First-principles data

compound	symmetry	system	theory	remark	result
wurtzite GaN	P63mc	S on N's site next to a vacancy of Ga, net spin 1 μB at charge -1 and 0 μB at charge -2	HSE	-	mass-weighted displacement ΔQ between the charge states (-1/-2) 1.64 amu^½ Å; largest displacement of an atom between the charge states (-1/-2) 0.11 Å
F interstitial near the amorphous Al2O3/amorphous InGaZnO4 interface	-	interface 2, 6.3 Å into a-InGaZnO4, charge +1: bonded to 2 In, charge -1: bonded to 2 In + 1 Zn	HSE	one site in one model; a metastable level; involves a charge at which the stack's own anions bond to each other; this method missed its lab check; includes rebonding	mass-weighted displacement ΔQ between the charge states (+1/0) 6.3 amu^½ Å
cuprous oxide (Cu2O)	Pn-3m	Mg atom occupying a Cu lattice site (MgCu), μ_tot(q = 0) = 1 μB, μ_tot(q = -1) = 0 μB, q = 0 in a metastable atomic configuration	HSE	-	mass-weighted displacement ΔQ between the charge states (0/-1) 3.16 amu^½ Å; largest displacement of an atom between the charge states (0/-1) 0.23 Å
alpha-beryllium oxide	-	F atom occupying an O lattice site (FO), N↑ − N↓ equivalent to 0 μB at q = +1 and 1 μB at q = 0	DD-r2SCAN	one charge is never the lowest (negative U)	mass-weighted displacement ΔQ between the charge states (+1/0) 2.78 amu^½ Å; largest displacement of an atom between the charge states (+1/0) 0.53 Å
Cu on Ga's site near the interface of amorphous Al2O3 on amorphous InGa3Zn2O8	-	0.4 Å into the amorphous InGa3Zn2O8 from interface 1, at a site bonded to 4 O	HSE	one site in one model; includes a wider rearrangement of the stack; involves a charge at which the stack's own anions bond to each other; not converged with the cell's size; an unsure charge correction; a broken-symmetry spin state; its depth differs with its charge; includes rebonding	mass-weighted displacement ΔQ between the charge states (+4/-1) 32.6 amu^½ Å
CuAu-I ordered As2GaIn	P-4m2	Rh atom occupying a Ga lattice site (RhGa), N↑ − N↓ equivalent to 1 μB at q = +1 and 2 μB at q = 0	DD-r2SCAN	the spin is unsure	mass-weighted displacement ΔQ between the charge states (+1/0) 2.51 amu^½ Å; largest displacement of an atom between the charge states (+1/0) 0.11 Å
tetragonal SrTiO3	I4/mcm	Cu on Ti's site, net spin 0 μB at charge +1 and 1 μB at charge 0	HISS	depends on the cell's size; may include a distortion of the host itself	mass-weighted displacement ΔQ between the charge states (+1/0) 2.92 amu^½ Å; largest displacement of an atom between the charge states (+1/0) 0.18 Å
diamond (carbon)	-	substitutional Li (LiC), N↑ − N↓ equivalent to 1 μB at q = -2 and 0 μB at q = -3	DD-r2SCAN	an unsure charge correction	mass-weighted displacement ΔQ between the charge states (-2/-3) 0.48 amu^½ Å; largest displacement of an atom between the charge states (-2/-3) 0.12 Å
argutite (germanium dioxide)	-	Cd atom occupying a Ge lattice site (CdGe), N↑ − N↓ equivalent to 2 μB at q = 0 and 1 μB at q = -1	r²SCAN	-	mass-weighted displacement ΔQ between the charge states (0/-1) 0.82 amu^½ Å; largest displacement of an atom between the charge states (0/-1) 0.06 Å
gallium arsenide (GaAs)	-	C-vacancy pair (CAs–VGa), N↑ − N↓ equivalent to 2 μB at q = -2 and 1 μB at q = -3	HSE	the pair isn't bound at some charges	mass-weighted displacement ΔQ between the charge states (-2/-3) 3.18 amu^½ Å; largest displacement of an atom between the charge states (-2/-3) 0.21 Å
3C-silicon carbide	F-43m	Au atom occupying a Si lattice site (AuSi), N↑ − N↓ equivalent to 2 μB at q = -1 and 1 μB at q = -2	HSE	the spin is unsure	mass-weighted displacement ΔQ between the charge states (-1/-2) 0.92 amu^½ Å; largest displacement of an atom between the charge states (-1/-2) 0.05 Å
α-quartz silica	-	C-F pair (CO–FO), N↑ − N↓ equivalent to 0 μB at q = +3 and 1 μB at q = +2	DD-r2SCAN	one charge is never the lowest (negative U); the pair isn't bound at some charges; an unsure charge correction	mass-weighted displacement ΔQ between the charge states (+3/+2) 1.96 amu^½ Å; largest displacement of an atom between the charge states (+3/+2) 0.16 Å
HZO (HfZrO4)	Pc	Ta-H pair (Ta_Hf–H_i), μ_tot(q = -1) = 1 μB, μ_tot(q = -2) = 0 μB, q = -1 in a metastable atomic configuration	r²SCAN	-	mass-weighted displacement ΔQ between the charge states (-1/-2) 4.28 amu^½ Å; largest displacement of an atom between the charge states (-1/-2) 0.34 Å
H interstitial near the interface of pseudomorphic In0.5Ga0.5As with InP(001)	-	depth 8.9 Å in In0.5Ga0.5As from interface 1, As-bonded (1) at charge +1, Ga-bonded (1) at charge -1	HSE	one site in one model; a metastable level; this method missed its lab check; includes rebonding	mass-weighted displacement ΔQ between the charge states (0/-1) 11.1 amu^½ Å
A-lanthanum oxide	-	C atom occupying an O lattice site (CO), μ_tot(q = +1) = 1 μB, μ_tot(q = 0) = 2 μB, q = 0 in a metastable atomic configuration	HISS	one charge is never the lowest (negative U)	mass-weighted displacement ΔQ between the charge states (+1/0) 4.40 amu^½ Å; largest displacement of an atom between the charge states (+1/0) 0.34 Å
zircon-type hafnium silicate	-	Bi atom occupying a Hf lattice site (BiHf), N↑ − N↓ equivalent to 0 μB at q = +1 and 1 μB at q = 0	DD-r2SCAN	-	mass-weighted displacement ΔQ between the charge states (+1/0) 1.55 amu^½ Å; largest displacement of an atom between the charge states (+1/0) 0.09 Å
IGZO (InGaZnO4)	P2/m	Hf-W pair (HfIn–WIn), ordered cation arrangement, In site with 6 O at 2.19 Å average plus In site with 6 O at 2.19 Å average, magnetization 1 μB in charge state +3, 2 μB in charge state +2, metastable geometry in charge state +3	DD-r2SCAN	the pair isn't bound at some charges	mass-weighted displacement ΔQ between the charge states (+3/+2) 2.19 amu^½ Å; largest displacement of an atom between the charge states (+3/+2) 0.11 Å
β-Si3N4	P63/m	Al on Si's site next to O on N's site, on the N site with 3 Si neighbours at a mean 1.73 Å, net spin 1 μB at charge -1 and 0 μB at charge -2	HSE	one charge is never the lowest (negative U); the pair isn't bound at some charges	mass-weighted displacement ΔQ between the charge states (-1/-2) 2.13 amu^½ Å; largest displacement of an atom between the charge states (-1/-2) 0.37 Å
zinc-blende CdTe	F-43m	vacancy of Cd, net spin 1 μB at charge -1 and 0 μB at charge -2	r²SCAN	one charge is never the lowest (negative U)	mass-weighted displacement ΔQ between the charge states (-1/-2) 2.49 amu^½ Å; largest displacement of an atom between the charge states (-1/-2) 0.09 Å
bixbyite indium oxide	Ia-3	Tc atom occupying an In lattice site (TcIn), 6-fold O-coordinated In site, mean distance 2.19 Å, total magnetic moment 2 μB for q = +2 and 3 μB for q = +1, metastable configuration for q = +1	HISS	-	mass-weighted displacement ΔQ between the charge states (+2/+1) 2.36 amu^½ Å; largest displacement of an atom between the charge states (+2/+1) 0.19 Å
O interstitial near the amorphous HfO2/amorphous In2O3 interface	-	1.4 Å deep in the a-In2O3 layer measured from interface 1, with bonds to 2 In and 1 O when charged +2, and to 4 In when charged -2	HSE	one site in one model; a metastable level; the glass itself may hold the carrier; includes a wider rearrangement of the stack; the defect moves or rebonds away from this site; not converged with the cell's size; its depth differs with its charge; this method missed its lab check; includes rebonding	mass-weighted displacement ΔQ between the charge states (+2/+1) 22.8 amu^½ Å
vacant O site near the junction of HfSiO4 with the (001) surface of Si	-	d = 2.7 Å into a-HfSiO4 from interface #1, Si(001) (upper face)/HfSiO4, site CN = 2 (Hf) + 1 (Si)	HSE	one site in one model; includes a wider rearrangement of the stack; not converged with the cell's size; a lower structure may be missing; this method missed its lab check; includes rebonding	mass-weighted displacement ΔQ between the charge states (+2/0) 23.3 amu^½ Å
beta-gallium oxide	C2/m	C-vacancy pair (CO–VO), on O bonded to 4 Ga at 2.01 Å on average and O bonded to 3 Ga at 1.87 Å on average, magnetization 1 μB per cell at charge -1 and 0 μB per cell at charge -2, not the lowest-energy form at charge -1	HSE	one charge is never the lowest (negative U)	mass-weighted displacement ΔQ between the charge states (-1/-2) 2.37 amu^½ Å; largest displacement of an atom between the charge states (-1/-2) 0.15 Å
zinc-blende GaP	F-43m	interstitial H, net spin 0 μB at charge +1 and 1 μB at charge 0, in a metastable form at charge 0	HSE	one charge is never the lowest (negative U)	mass-weighted displacement ΔQ between the charge states (+1/0) 2.29 amu^½ Å; largest displacement of an atom between the charge states (+1/0) 0.21 Å
α-alumina	R-3c	W atom occupying an Al lattice site (WAl), N↑ − N↓ equivalent to 1 μB at q = +2 and 2 μB at q = +1	HSE	a lower state was found	mass-weighted displacement ΔQ between the charge states (+2/+1) 1.11 amu^½ Å; largest displacement of an atom between the charge states (+2/+1) 0.12 Å
In interstitial near the amorphous HfO2/amorphous InGaZn4O7 interface	-	z = 0.4 Å into a-HfO2 (z = 0 at interface 1), nearest bonded atoms 4 O at q = +3 and 3 O at q = +1	HSE	one site in one model; one charge is only metastable; includes a wider rearrangement of the stack; the defect moves or rebonds away from this site; not converged with the cell's size; its depth differs with its charge; this method missed its lab check; includes rebonding	mass-weighted displacement ΔQ between the charge states (+3/+1) 76.0 amu^½ Å
In on Hf's site near the interface of amorphous HfO2 on amorphous InGa3Zn2O8	-	5.7 Å into the amorphous HfO2 from interface 2, at a site bonded to 7 O	HSE	one site in one model; includes a wider rearrangement of the stack; involves a charge at which the stack's own anions bond to each other; not converged with the cell's size; this method missed its lab check; includes rebonding	mass-weighted displacement ΔQ between the charge states (+1/-1) 18.8 amu^½ Å
zinc telluride (ZnTe)	-	Cl atom occupying a Te lattice site (ClTe), N↑ − N↓ equivalent to 1 μB at q = 0 and 0 μB at q = -1	HISS	one charge is never the lowest (negative U)	mass-weighted displacement ΔQ between the charge states (0/-1) 16.52 amu^½ Å; largest displacement of an atom between the charge states (0/-1) 1.36 Å
magnesium oxide (MgO)	-	Nb atom occupying a Mg lattice site (NbMg), N↑ − N↓ equivalent to 1 μB at q = +2 and 2 μB at q = +1	r²SCAN	-	mass-weighted displacement ΔQ between the charge states (+2/+1) 1.06 amu^½ Å; largest displacement of an atom between the charge states (+2/+1) 0.11 Å
silicon (Si)	-	Sb-Si pair (Sb_Si–Si_i), spin moment 0 μB at q = +1, 1 μB at q = 0, metastable structure at q = +1 and 0	HISS	-	mass-weighted displacement ΔQ between the charge states (+1/0) 1.16 amu^½ Å; largest displacement of an atom between the charge states (+1/0) 0.09 Å
monoclinic HfO2	P21/c	N on O's site next to Ta on Hf's site, on the O site with 3 Hf neighbours at a mean 2.08 Å, net spin 0 μB at charge +2 and 1 μB at charge +1	r²SCAN	one charge is never the lowest (negative U)	mass-weighted displacement ΔQ between the charge states (+2/+1) 6.27 amu^½ Å; largest displacement of an atom between the charge states (+2/+1) 0.99 Å
aluminum nitride (AlN)	-	Ca-vacancy pair (CaAl–VAl), N↑ − N↓ equivalent to 0 μB at q = 0 and 1 μB at q = -1	DD-r2SCAN	-	mass-weighted displacement ΔQ between the charge states (0/-1) 1.55 amu^½ Å; largest displacement of an atom between the charge states (0/-1) 0.14 Å